Q: What does r2SCAN+rVV10 give for the (0001) surface of CuSe2 (P63/mmc) (9.7 Å film)?
A: The work function is 6.28 eV.